At the LDA level, tetragonal BeMg2ZnS4 (P-42m) shows an electron band mass of 0.27 m_0.

At the r2SCAN+D3(BJ)-ATM level, rhombohedral Ga2Sc3N5 (R3m) shows an electron band mass of 0.25 m_0.

At the r2SCAN level, monoclinic SrCaO4 (C2) shows an electron band mass of 1.18 m_0.

According to r2SCAN, rhombohedral CsBiS2 (R-3m) has an electron band mass of 0.26 m_0.

At the PBEsol level, monoclinic Ca2LaNbO6 (C2/m) shows an electron band mass of 0.88 m_0.

According to TASK, AlInGa4PAs5 (Pmm2) has an electron band mass of 0.10 m_0.

At the r2SCAN+D3(BJ) level, rhombohedral CaMgZnWO6 (R3) shows an electron band mass of 2.03 m_0.

At the HLE17 level, rhombohedral Ca2BiNbO6 (R-3) shows an electron band mass of 0.73 m_0.

According to PBEsol+SOC, monoclinic AgCdAlTe3 (Cm) has an electron band mass of 0.06 m_0.

According to r2SCAN, rhombohedral Cu3VSSe3 (R3m) has an electron band mass of 1.66 m_0.

According to PBEsol, monoclinic KAlS2 (C2/c) has an electron band mass of 0.33 m_0.

At the SCAN+rVV10 level, tetragonal LiNiBr4 (I-4) (remark: not the ground state; doubtful: it relaxed to a cell whose proportions differ from the given one's by over 8%) shows an electron band mass of 2.40 m_0.

According to r2SCAN+rVV10, tetragonal Cd3Be2SeTe4 (I-4m2) has an electron band mass of 0.14 m_0.

According to r2SCAN, trigonal CaAg2S2 (P-3m1) has an electron band mass of 0.20 m_0.

At the r2SCAN level, SrCaS2 (R-3m) shows an electron band mass of 0.42 m_0.

According to r2SCAN, monoclinic SiMoO5 (C2/c) has an electron band mass of 1.10 m_0.